Computed values

CdZn3Se4 (Amm2), (001) surface, ending in half a plane of CdZn over Se, from the bulk band edges; r2SCAN+rVV10; E_vac − E_CBM: 3.94 eV